{"formula": "Fe2CoPdNi4", "sg": "Pmmm", "case": "-2.25% uniaxial strain along [010]", "xc": "DFT-PBEsol", "mean atomic volume [Å³ per atom]": 11.1}
{"formula": "Cd₃Hg₂S₂Te₃", "sg": "Cm, monoclinic", "case": "-3% equibiaxial strain in (001)", "xc": "Stillinger-Weber (force field)", "mean atomic volume [Å³ per atom]": 29.1}
{"formula": "SnGeSb₄Se₈", "sg": "P2/m, monoclinic", "xc": "rSCAN", "D(E) averaged from about 0.4 eV below to about 0.4 eV above EF [states/eV per atom]": 0.384}
{"formula": "B₂NP", "sg": "Cm, monoclinic", "case": "+0.75% equibiaxial strain in (001)", "xc": "DFT-PBEsol", "lattice constant a [Å]": 10.80, "b-axis length [Å]": 2.895, "cell length c [Å]": 6.941, "density [g/cm³]": 3.181, "nearest-neighbor distance averaged over all atoms [Å]": 1.694, "shortest B–neighbor distance in the first coordination shell [Å]": 1.543}